{"formula": "a-SiO2 (4.1 F/nm²)", "case": "etch step (*O)SiF3 + ClF3(g) → *OClF2 + SiF4(g) (ClF3 breaking the last Si-O back bond; once the site has reacted with 2 HF), at the Si that starts bonded to F at 1.56, F at 1.57, F at 1.57 and O at 1.60 Å, whose 1.60 Å bond breaks, 1.45 nm² cell", "xc": "r²SCAN+rVV10", "remark": "not checked against measurements; a better way to the gas may need less; one patch of a glass that a learned potential made; one site of one small amorphous model; the surface is metastable, as it has a lower form", "desorption energy of the gaseous product [eV]": 0.38}
{"formula": "non-crystalline Al2O3 carrying 7.2 OH per nm² of surface", "case": "surface O atom (bonded to H and 2 Al; donating an H bond to O; 2.5 Å below the adsorbate-free surface's top heavy atom) beside the adsorbed product of the step O-H* + TiCl4 → O-TiCl3* + HCl, coverage 0.90 per nm²", "xc": "r²SCAN ΔSCF on r²SCAN+rVV10 geometries", "remark": "its lab check passed, but had no case like this; one small patch, and a learned potential made the glass; the surface is metastable, as it has a lower form; the product may have lower forms", "core-level O 1s binding energy (from the vacuum level of the adsorbate-free surface, calibrated to one measured line) [eV]": 537.69, "core-level O 1s binding-energy shift (relative to the substrate's own line) [eV]": 1.65, "initial-state part of the O 1s shift (relative to the substrate's own line) [eV]": 1.20, "final-state (screening) part of the O 1s shift (relative to the substrate's own line) [eV]": 0.45}
{"formula": "free-standing wurtzite (P6_3mc) GaN(0001) slab with 6 cation layers", "case": "2×2 cell, with 4 × (NH2⁻ added on the positive face and H⁺ added on the negative face) per 35 Å² cell", "xc": "r²SCAN+rVV10", "remark": "not checked against measurements", "spacing between cation layers 1 and 2 (counted from the polarization's positive face) [Å]": 2.603, "spacing between cation layers 2 and 3 (counted from the polarization's positive face) [Å]": 2.607, "spacing between cation layers 3 and 4 (counted from the polarization's positive face) [Å]": 2.607, "spacing between cation layers 4 and 5 (counted from the polarization's positive face) [Å]": 2.608, "spacing between cation layers 5 and 6 (counted from the polarization's positive face) [Å]": 2.614}
{"formula": "reaction Ir(C2H4)2(Cp)* + O* → Ir(C2H4)2* + cyclo[CH(O)CHCHCHCH]* on Ir(111) precovered with 5.0 O per nm²", "case": "1.61 nm² cell", "xc": "harmonic transition-state theory on rev-vdW-DF2", "remark": "this method missed its lab check on clean surfaces' barriers; the path may rise further; only an estimate, as no saddle converged; may be too fast, as any rise to the separated fragments isn't counted", "log10 of the forward rate constant in s⁻¹ (200 °C, per site at unit coverages)": -1.8, "log10 of the forward rate constant in s⁻¹ (300 °C, per site at unit coverages)": 0.9, "log10 of the forward rate constant in s⁻¹ (400 °C, per site at unit coverages)": 2.8}
{"formula": "Si3H8* dissociation to SiH3SiHSiH3* + H* on the Ru/Si termination of CsCl-type RuSi(110), Cl-precovered at 7.2 nm⁻²", "case": "0.97 nm² cell", "xc": "RPBE//rev-vdW-DF2", "remark": "the barrier may be too high, as the path starts above the reactants' lowest state; the surface itself rearranges; the clean surface was searched harder than the layer", "energy of the transition state less that on the clean surface, both relative to the gas [eV]": 2.44}
{"formula": "bilayer of GaSe-type GaInSe2 (Se-In-Ga-Se from the bottom) on SnSe2 sliding from AbC AccA to AbC BaaB stacking", "case": "sites lettered from the bottom, anions in capitals, strained to a common lattice", "xc": "r²SCAN+rVV10", "remark": "not checked against measurements", "interlayer binding energy (in AbC AccA stacking) [meV/Å²]": 15.55, "sliding barrier (out of AbC AccA stacking) [meV per unit cell]": 19.73, "sliding barrier per area (out of AbC AccA stacking) [meV/Å²]": 1.542, "sliding barrier (out of AbC BaaB stacking) [meV per unit cell]": 11.09}
{"formula": "polar orthorhombic (Pca21) Hf0.5Zr0.5O2 with Al on 12.5% of the cation sites and Mo on 6.25% of the cation sites", "case": "stress-free, one quasi-random Hf13Zr13Al4Mo2O64 cell", "xc": "r²SCAN+rVV10", "remark": "not checked against measurements", "mean optical permittivity": 4.90}
{"formula": "GaN:Al (P6_3mc, N_Al = 6.1×10²⁰ cm⁻³, substitutional on 1.39% of the Ga sublattice)", "case": "periodic array of neutral dopants, at the undoped r2SCAN lattice, no spin-orbit coupling", "xc": "LAK on r²SCAN geometries", "remark": "not checked against measurements", "number of free carriers per dopant in the host's bands": 0.00}
{"formula": "amorphous multicomponent oxide with In, Ga and Zn cations in a mole ratio of 3:1:1", "case": "In atom (with a share of the trapped electrons; neighbours O at 2.13, 2.13 and 2.18 Å; nearest metal Ga at 2.60 Å; 2.73 Å from the defect) at interstitial H (charge -1; as a hydroxyl; nearest metals In at 2.7 Å, In at 2.7 Å, In at 2.7 Å, In at 2.8 Å and Ga at 3.1 Å)", "xc": "r²SCAN ΔSCF", "remark": "not checked against measurements; a learned potential made the glass; metals trap two of the electrons, and in HSE06 such forms are almost never as stable as charge +1; includes a lasting rearrangement of the glass; without the cell's charged background, about 0.2 eV higher per unit of positive charge", "core-level In 3d binding-energy shift (relative to its element's mean in the defect-free film) [eV]": 0.15}
{"formula": "baddeleyite-type HfO2", "case": "Ta_Hf–Zr_Hf complex, charge -1, spin 1, about C1 symmetry, nucleus: O with 2 Hf at 2.00 to 2.08 Å and 1 Ta at 2.12 Å, 2.12 Å from the atom with the most spin", "xc": "DD-PBE0 on HSE06 geometries", "isotropic ¹⁷O hyperfine coupling a [MHz]": 3.26, "axial ¹⁷O hyperfine coupling b (A∥ = a + 2b) [MHz]": -1.71, "quadrupole coupling eQVzz/h of ¹⁷O [MHz]": -1.62, "net spin on the atom (in its Voronoi cell) [electrons]": 0.081}
{"formula": "decomposition of surface-bound Rh(cyclo-CCHCHCHCH)(CH2CHCHCH2) to adsorbed Rh(CH2CHCHCH2) and adsorbed cyclo-CCHCHCHCH on rhodium (100)", "xc": "harmonic transition-state theory on optB88-vdW//rev-vdW-DF2", "remark": "the same calculation in rev-vdW-DF2 missed its lab check on barriers", "log10 of the backward rate constant in s⁻¹ (300 °C, per site at unit coverages)": 11.4}
{"formula": "interstitial Si near the interface of Si4O5N2 on Si(001)", "case": "0.3 Å into the amorphous Si4O5N2 from interface 1, bonded to 1 N + 3 Si at charge +2, bonded to 1 O + 2 Si at charge -2", "xc": "HISS", "remark": "one site in one model; includes a wider rearrangement of the stack; the defect moves or rebonds away from this site; not converged with the cell's size; a charge may be bound only by the small cell; the same calculation in HSE06 missed its lab check", "effective correlation energy U (charge 0) [eV]": 4.13}
{"formula": "β-phase Si3N4 (0001) surface with areal densities of 6.0 NH2/nm² and 6.0 NH/nm²", "case": "band of the symmetric N-C stretch of CH3 bonded to N (2 modes per cell) at the reacting site after the step N-H* + HfCp(NMe2)3 → N-Hf(C5H5)(NMe2)2* + HNMe2, 1.5 nm² cell", "xc": "GGA-PBEsol", "remark": "the product may have lower forms", "mean length of the stretching bonds [Å]": 1.448}
{"formula": "Al(N(CH3)2)3 adsorbed on Al-terminated RuAl(100) precovered with 2.5 (Cp) per nm²", "case": "1.61 nm² cell", "xc": "r²SCAN+rVV10//rev-vdW-DF2", "remark": "the same calculation in rev-vdW-DF2 missed its lab check on clean surfaces", "adsorption energy (negative if bound) [eV]": -1.02, "change in adsorption energy from the clean surface (positive if weaker) [eV]": 2.10}
{"formula": "[Zr(C8H4O4)(OH)2(H2O)3] dissolved in water", "case": "capped octahedral, singlet, ligand bound by 2 carboxyl O; ligand, in any protonation state: phthalate", "xc": "B3LYP-D4/C-PCM with no outer waters", "highest harmonic wavenumber [cm-1]": 3822}
{"formula": "tetragonal P42/nmc ZrO2 with La substituting 6.25% of the cation sites and charge-compensating vacancies on 1.56% of the O sites", "case": "clamped to the polar phase's (111) plane at -1% biaxial strain, in its own lowest orientation, one quasi-random Zr30La2O63 cell", "xc": "r²SCAN+rVV10", "remark": "this method missed its lab check", "energy relative to the polar Pca21 film [meV per formula unit]": -7.9}